We ran r2SCAN+rVV10 on a surface Ta atom (bonded to 10 Ta, and to F and 3 C of the adsorbate; 0.1 Å above the adsorbate-free surface's top heavy atom) beside reacted hexafluorobutadiene (split into 4 × F (on Ta) and C4F2 (on Ta)) on adsorbate-free Ta(110) (at a coverage of 0.81/nm²) (remark: other products may be lower) and found that its smallest bonded Ta–Ta distance is 2.83 angstrom, its longest Ta-Ta bond distance is 3.34 angstrom, its substrate–adsorbate bond distance d(Ta–F) is 2.22 angstrom, its distance from Ta to the nearest C atom of the adsorbate is 2.28 angstrom and its length of the longest tantalum–carbon bond to the adsorbed species is 2.59 angstrom.